DFT results

an unsupported (-111) nanosheet comprising 2 cationic layers of m-HfO2 (P21/c) (in-plane lattice relaxed, with areas as cut, bare) was studied in one-shot HSE06 on r2SCAN+rVV10 orbitals and geometries (remark: not checked against measurements; the k-mesh can miss a band edge), where its ionisation energy (mean of both faces) equals 7.97 eV, its electron affinity (mean of both faces) equals 1.98 eV and its computed band gap (counting any surface states) equals 6.0 eV.